## cubic RuAl in Pm3̄m, no. 221, Zn solute, rich limits set by the pure elements or spontaneous vacancies, ignoring other compounds
DFT (r2SCAN) results
remark: this method missed its lab check; this route is in doubt
equilibrium activation energy for diffusion by the Ru vacancy mechanism, relative to its most stable site (Ru-rich limit): 3.91 eV
equilibrium E_a for Al-vacancy-assisted diffusion from the ground-state site, Ru-rich: 5.56 eV
equilibrium E_a for Ru-vacancy-assisted diffusion from the ground-state site, Al-rich: 2.48 eV
equilibrium activation energy for diffusion by the Al vacancy mechanism, relative to its most stable site (Al-rich limit): 9.83 eV

## bare Mo(110) surface, reaction [C4H7O]* + Mo(CO)6 → [C4H7O]Mo(CO)5* + CO at a full inhibitor layer of butanal (bound by butanal → C4H7O* + ½ H2; 5.9 per nm²), less one molecule per cell,, 1.54 nm² cell
rev-vdW-DF2//r²SCAN+rVV10 results
remark: not checked against measurements
E(adsorbed products) − E(separated reactants): 2.24 eV

## Ag substituting for one W atom in the first layer of the W(100) surface
rev-vdW-DF2 results
remark: this method missed its lab check on pure metals
Ag_W defect formation energy with chemical potentials from solid Ag and solid W: -0.56 eV
ΔE_seg (this site minus the equivalent site at 4.6 Å depth): -3.10 eV

## a free-standing (001) film of 5 cation layers cut from α-PbO2-type (Pbcn) SnO2, indexed on a 4.7 × 5.7 × 5.2 Å cell, bare
one-shot HSE06 on r²SCAN+rVV10 orbitals and geometries results
remark: this method missed its lab check; the k-mesh can miss a band edge
ionisation energy I from bulk E_v (mean of top and bottom faces): 9.09 eV

## gaseous LiI⁻, doublet, anion of: lithium iodide
ωB97X-D3(BJ) results
zero-point energy: 0.025 eV
vibrational frequency (harmonic): 399 1/cm

## monoclinic InGaZnO₄ in P2/m, no. 10, N–Si complex (N_O–Si_Ga), Ga and Zn ordered in rows, charge +2, C1 symmetry, local vibrational mode: the highest of 3, shared by the defect's N and Si
RPBE at r²SCAN's lattice results
remark: its lab check passed, but had no case like this
harmonic frequency ω: 914 1/cm

## reaction Mo(N(CH3)2)2* + H* → Mo(N(CH3)2)* + HN(CH3)2* on Si-terminated Mo5Si3(110)
harmonic transition-state theory on rev-vdW-DF2 results
remark: this method missed its lab check on barriers; the saddle is only one stage's, and another may be higher; DFT didn't follow the whole path
log₁₀(k_1/s⁻¹), forward step, per site with θ = 1 for each adsorbed reactant, T = 200 °C: 2.5
log₁₀(k_1/s⁻¹), forward step, per site with θ = 1 for each adsorbed reactant, T = 300 °C: 4.5
log₁₀(k_1/s⁻¹), forward step, per site with θ = 1 for each adsorbed reactant, T = 400 °C: 5.9
log10(k_rev/s⁻¹) at 300 °C, per site at unit coverages: 7.7

## a single Rh adatom on Ir(100)
r²SCAN+rVV10 results
remark: this method missed its lab check on barriers
hopping diffusion barrier E_hop along the lowest-barrier direction: 1.060 eV
exchange-mechanism migration barrier of the adatom at the surface: 1.073 eV

## intermediate in the aqueous cleavage of the Si-B bond of Si(OH)3-BH3⁻ (a cluster model of boron-doped silicon) by HF, 3 further explicit waters, etchant at 1 mol/L, direct path with no adduct; at this point: with the bond whole
ωB97M-V/SMD//B3LYP-D4 results
Si–B(leaving group) Wiberg bond index: 0.36
partial charge on the central Si from IAO population analysis: 1.85 e
intrinsic atomic orbital (IAO) charge of the departing boron: -0.37 e

## reaction Mo((CH3)3CN)2(NH)* → Mo((CH3)3CN)2N* + H* on Mo/N-terminated β-Mo2N(001)
RPBE//rev-vdW-DF2 results
remark: the program warned about an electronic state
energy barrier for the surface reaction from the adsorbed initial state: 1.20 eV

## FE ZrO₂(001) (Pca2_1) between Ni-terminated NiSi₂(001) plates with no voltage across them, 8 cation planes thick, fluorite-type NiSi2 strained to fit the film, abrupt single-domain model, polarization counted from cubic fluorite
r²SCAN+rVV10 results
remark: not checked against measurements
avg. out-of-plane polar cation–anion offset (bulk): 0.29 Å

## bare NiSi(010), in the setting Pnma, whose b is the shortest axis, Ta atom (in Cl3Ta; bonded to 3 Cl, and to Si and 2 Ni of the surface) of reacted TaCl5 (split into Cl3Ta (on Ni and Si) and 2 × Cl (on Si)), coverage 0.89 per nm²
r²SCAN ΔSCF on r²SCAN+rVV10 geometries results
remark: not checked against measurements; the thin slab distorts; the surface is metastable, as it has a lower form; other products may be lower; less sure for a transition metal in a compound
XPS chemical shift of Ta 4f7/2 vs. Ta bonded to 5 Cl in TaCl₅(g) (adsorbate-free surface work function added): -4.75 eV
tantalum 4f7/2 chemical shift (initial-state part, relative to tantalum bonded to 5 Cl in TaCl₅ vapour, after adding the work function of the surface without adsorbates): -1.70 eV
core-hole relaxation component of the tantalum 4f7/2 binding energy shift relative to Ta bonded to 5 Cl in an isolated TaCl₅ molecule, vacuum-aligned by adding the work function of the adsorbate-free slab: -3.05 eV